Simulation summary

Compound	Symmetry	Functional	Remark	Formation energy [eV per atom]
Ga2S2Te	I41md	HSE06	-	-0.68
barium ruthenium rhodium silicide Ba2RuRhSi2	#115	AM05+SOC	doubtful: it includes the strain energy of another functional's geometry	-0.67
hafnium iridium boride HfIr2B2	#139	r2SCAN	-	-0.72
V3PtS3Se5	#156	LDA	doubtful: it includes the strain energy of another functional's geometry	-0.73
Mg2Hg2Se3Te	#160	PBEsol	-	-0.61
Sc-Ir-Ag compound Sc3Ir2Ag	#65	vdW-DF-cx	doubtful: it includes the strain energy of another functional's geometry	-0.79
Mn-Fe-Al compound Mn2FeAl	#216	PBEsol	doubtful	-0.16
dihafnium nitride	#166	r2SCAN	-	-1.26
Zr3Cu2AuGa3Sn3	#2	PBEsol	-	-0.42
RbScO2	I-42d	HSE06	-	-2.82
lanthanum palladium zinc oxide La2PdZnO6	#148	r2SCAN	-	-2.42
BaAg2SiTe3Se	Cm	r2SCAN+D3(BJ)	doubtful: it includes the strain energy of another functional's geometry	-0.67
ZrPt2SSe5	#8	r2SCAN+rVV10	-	-0.78
Ti3PtN	Pmmm	MS-PBEl	doubtful: it includes the strain energy of another functional's geometry	-1.10
Rb2P5N	#69	PBEsol	-	0.09
potassium thallium indium iodide K2Tl3InI6	#5	r2SCAN	-	-1.15